At the a fit to the RPA's screening (on r2SCAN's bands) level, In3AlN4 (Pmn21) shows a reciprocal screening length of 1.33 Å⁻¹.
According to r2SCAN+rVV10, Na2GeO3 (Cmc21) has a modulus of rigidity of 30 GPa and a modulus of elasticity of 78 GPa.
At the r2SCAN meta-GGA level, the (310) surface of MgIr2Be2 (P4/mbm) shows a surface energy per unit area of 2.08 J/m^2.
According to r2SCAN meta-GGA, Ru3 Ti4 (R-3) has a maximum local magnetic moment of 1.14 μ_B, a saturation magnetization of 0.00 T, an abs(P(E_F)) of 0.00 % and an energy by which FM order is favored over the best competing order of -25 meV per magnetic atom.
According to HSE06 hybrid DFT, pyrochlore Gd2Mn2O7 has a calculated energy gap of 2.48 eV.
According to r2SCAN meta-GGA, Nb5Te4 (I4/m) has a heat of formation of -0.44 eV atom⁻¹.
According to r2SCAN+rVV10, Na4(BH4)3Br (I-42m) has a cell volume per atom of 10.4 A^3/atom.
According to r2SCAN meta-GGA, the Hf2 Y1(21-31) surface (P6/mmm) has an electron work function of 3.30 eV.
According to r2SCAN+rVV10, ordered ThTe0.5Se0.5 (R-3m) has a cell volume per atom of 28.6 A^3/atom.
According to r2SCAN+U+rVV10, nickel molybdate (P2/c) has a density of 5.23 g/cm3 and a formation energy with respect to competing phases of 67 meV per atom.
At the r2SCAN+U level, CuMg4O5 (P21/m) shows a density of 4.24 g/cm3 and a formation energy with respect to competing phases of 18 meV per atom.
At the r2SCAN meta-GGA level, stibiotantalite (TaSbO4) shows a density of 7.48 g/cm3, a formation energy with respect to competing phases of -37 meV per atom and a crystal binding energy relative to isolated atoms of 6.03 eV atom⁻¹. Measurements on it find a density of 7.53 g/cm³ (stibiotantalite, calculated from X-ray cell).
According to HSE06 hybrid DFT, Cd2 F1 O4 P1 (C2/c) has a magnetization M of 0.00 μB/atom.
At the r2SCAN meta-GGA level, LaRh6As4 (P-6m2) shows a bulk modulus B of 187 GPa.
According to HSE06 hybrid DFT, cubic pyrochlore yttrium pyrogermanate has a calculated direct gap E_g^dir of 5.31 eV.
At the r2SCAN meta-GGA level, TiPdGe (F-43m) shows a heat of formation of -0.67 eV atom⁻¹.
At the r2SCAN+rVV10 level, Na8 Se12 Ta2 W1 (Cc) shows a bulk modulus B of 20 GPa.
At the BEEF-vdW, on RPBE's structures level, the Hf2 Ni3 Pd3(0001) surface (P3m1) (slab: large) shows a C adsorption energy (BEEF-vdW) of 3.68 eV, an O adsorption energy (BEEF-vdW) of -0.47 eV and a ΔE_C* − ΔE_O* from BEEF-vdW of 4.15 eV.
According to r2SCAN+rVV10, against HSE06's band edges, a Ga dopant on a Ge site in Ge2 S3 Zn1 (Imm2) has a donor ionization energy ΔE_D from the conduction band edge of 1.26 eV and a deepest defect level measured from the nearest band edge of 0.99 eV.
According to GGA-PBEsol, Ga2 Ir3 Nb1 (C2/m) has a heat of formation of -0.42 eV atom⁻¹.
According to HSE06 hybrid DFT, Li12 Mo5 O24 Os1 (P1) (remark: the magnetic order is undecided) has a magnetization M of 0.05 μB/atom.
According to r2SCAN meta-GGA, the Lu1 Ni8 Pd10 Sc1 Ti4(001) surface (P4/mmm) (non-spin-polarized) has a surface energy per unit area of 2.02 J/m^2.
At the HSE06 hybrid DFT level, BAsO3 (R3c) shows a heat of formation of -1.78 eV atom⁻¹.
At the GGA-PBEsol level, Ba5Pt2Ga2O5 (I4/mmm) shows a density of 7.79 g/cm3, a formation energy with respect to competing phases of 28 meV per atom and a DOS(E_F) of 0.14 per eV per atom.
According to r2SCAN meta-GGA, Mo1 Ta1 W2 (Fm-3m) has a calculated energy gap of 0.00 eV.
At the r2SCAN+U level, O5 Sc2 V1 (P1) shows a Gibbs free energy of OH adsorption of 0.13 eV, an OER overpotential of 1.48 V, a reaction Gibbs energy ΔG of the OH-to-O step of 0.61 eV and an absolute deviation of ΔG_O − ΔG_OH from 1.6 eV of 0.99 eV.
According to r2SCAN meta-GGA, Be4GeSi3N8 (P1) has a bulk modulus B of 229 GPa.
At the r2SCAN meta-GGA level, Zn4GaAlAs2Se4 (C222) shows a bulk modulus B of 66 GPa.
At the r2SCAN+rVV10 level, Cs3 In2 Pd6 Sn4 (P-3m1) shows a density of 5.73 g/cm3, a formation energy with respect to competing phases of 129 meV per atom, a crystal binding energy relative to isolated atoms of 3.60 eV atom⁻¹ and a DOS(E_F) of 0.51 per eV per atom.
At the r2SCAN+U level, BeCoRhO4 (Pnma) shows a maximum local magnetic moment of 2.40 μ_B, a saturation magnetization of 0.35 T, an abs(P(E_F)) of 100 % and an energy by which FM order is favored over the best competing order of 29 meV per magnetic atom.
At the r2SCAN meta-GGA level, Ru1 S4 Sc5 (I4/m) (remark: the magnetic order is undecided) shows a maximum local magnetic moment of 0.17 μ_B, a saturation magnetization of 0.00 T, an abs(P(E_F)) of 0.00 % and an energy by which FM order is favored over the best competing order of -1 meV per magnetic atom.
At the r2SCAN meta-GGA level, S5 V4 (C2/m) shows a maximum local magnetic moment of 2.15 μ_B and a saturation magnetization of 0.00 T.